Calculated properties

## trigonal TeP2O6F2 [P-3], isolated sheet, 1-layer-thick film
SevenNet-l3i5+D3(BJ) (machine-learned potential) results
energy of formation: -1.94 eV per atom